Cl incorporated on the O sublattice (site 5 of 7) in SrV2P4O14 (P-1) (1 out of 28) was studied in r²SCAN, where its largest local magnetic moment (spin contribution) equals 2.029 Bohr magnetons.
Within r2SCAN+D3(BJ), 4H-NbSe2 is found to have a unit-cell edge length a of 3.460 angstrom and a unit-cell parameter c of 25.34 angstrom. Measurements on it find a = 3.449, c = 25.19 Å (layered hexagonal).
Within PBEsol, Sc3AgIn2 (P4/mmm) (remark: without LO-TO splitting) is found to have a maximum zone-center phonon frequency (no LO-TO splitting) of 208 cm⁻¹.
SrAuP (P2_13) was studied in PBEsol (remark: without LO-TO splitting), where its maximum zone-center phonon frequency (no LO-TO splitting) equals 311 cm⁻¹.